Computed values

Task: estimate the DD-PBE0 on HSE06 geometries result for a Sc–vacancy defect pair (Sc_Zr–V_O) in monoclinic ZrO2 [P21/c] (charge +2, spin 1/2, on the O site with 3 Zr at a mean 2.09 Å, about C1 symmetry, nucleus: Zr with 7 O at 2.04 to 2.28 Å, 4.66 Å from the atom with the most spin) (remark: the isotropic part is numerically unsure by about 3 MHz; the isotropic part lacks core polarization).
Answer: isotropic component of the ⁹¹Zr hyperfine tensor -3.30 MHz

Q: What does PBEsol on HSE06 geometries give for F on O's site next to W on Hf's site in HfZrO4 [Pc] (polar orthorhombic phase, Hf and Zr in alternate (001) planes, charge 0, spin 3/2, on the O site with 2 Hf and 1 Zr at a mean 2.11 Å, about C1 symmetry, nucleus: Zr with 7 O at 2.04 to 2.29 Å, 3.42 Å from the atom with the most spin) (remark: hardly checked against measurements for such a metal; the isotropic part is numerically unsure by about 3 MHz; the isotropic part lacks core polarization)?
A: The isotropic component of the ⁹¹Zr hyperfine tensor is -5.99 MHz.